{"formula": "Nb3VS6", "sg": "P6322", "case": "Mn substituting for V, 1 in 4", "xc": "vdW-DF2", "density of states within about 0.4 eV of the Fermi level [states/eV per atom]": 0.221, "spin polarisation near the Fermi level [%]": 53.84, "net spin moment of the cell [μB]": 10.21, "largest spin moment on one atom [μB]": 3.607}
{"formula": "Y4ScP5", "sg": "I4/m", "xc": "r2SCAN", "lattice constant a [Å]": 8.873, "lattice constant c [Å]": 5.625}
{"formula": "PtCu4", "sg": "I4/mmm", "case": "(110) surface, slab thickness = 3.9 Å", "xc": "r2SCAN", "calculated band gap [eV]": 0.0}
{"formula": "Mo2CSi", "sg": "P-6m2", "case": "(11-20) surface, slab thickness = 8.9 Å", "xc": "r2SCAN+SOC", "surface energy [J/m²]": 2.5}
{"formula": "Yb4H4BrCl3", "sg": "I4mm", "xc": "r2SCAN", "elastic Debye temperature [K]": 217.8}
{"formula": "Cd2HgS2Se", "sg": "Cmc21", "case": "(100) surface, slab thickness = 6.3 Å", "xc": "r2SCAN+SOC", "remark": "doubtful: it includes the strain energy of another functional's geometry", "surface energy [J/m²]": 0.4}
{"formula": "Ca4Mg", "sg": "P-421c", "xc": "SevenNet-l3i5 (machine-learned potential)", "remark": "without LO-TO splitting", "top optical phonon [cm⁻¹]": 209}
{"formula": "CaYNi2As2", "sg": "P63/mmc", "xc": "r2SCAN", "lattice constant a [Å]": 4.008, "lattice constant c [Å]": 16.17}
{"formula": "BaMgZn2Ga2", "sg": "P-3m1", "case": "(11-20) surface, 4.4 Å film", "xc": "r2SCAN", "density of states within about 0.2 eV of the Fermi level [states/eV per atom]": 0.385}
{"formula": "SnSi4C", "sg": "Imm2", "case": "(100) surface, slab thickness = 3.6 Å", "xc": "r2SCAN", "calculated band gap [eV]": 1.2}
{"formula": "Sc3CoIn2", "sg": "P4/mmm", "xc": "MACE-MPA-0 (machine-learned potential)", "elastic constant C44 [GPa]": 53.23, "Poisson's ratio (Hill average)": 0.286, "longitudinal speed of sound in a polycrystal [km/s]": 4.634, "transverse speed of sound in a polycrystal [km/s]": 2.539, "elastic Debye temperature [K]": 310.1}
{"formula": "Cd5HgS3Se3", "sg": "Cm", "case": "S(i)× center, 36-atom host supercell, chemical potentials taken from the elemental phases", "xc": "r2SCAN", "defect formation energy [eV]": 1.1}